Calculated properties

Mg4CN4 (space group Pnma, no. 62) by r²SCAN + spin-orbit coupling → magnitude of the valence-band spin splitting 0.00 meV, linear-in-k valence-band spin-splitting parameter 0.00 eV Å, spin splitting Δ_CB 0.00 meV, spin-splitting strength α in the conduction band 0.00 eV Å